Compound; Symmetry; Functional; Near-Fermi-level density of states (DOS, window half-width ≈ 0.2 eV) [states/eV per atom]; DOS spin polarization near EF [%]; Voigt–Reuss–Hill shear modulus [GPa]; Hill-averaged Young's modulus [GPa]; Single-crystal elastic constant C11 [GPa]; Single-crystal elastic constant C12 [GPa]
hexagonal Ni5Cu; P-6m2, No. 187; DFT (PBEsol); 1.681; -77.83; 85.25; 226.1; 355.3; 165.8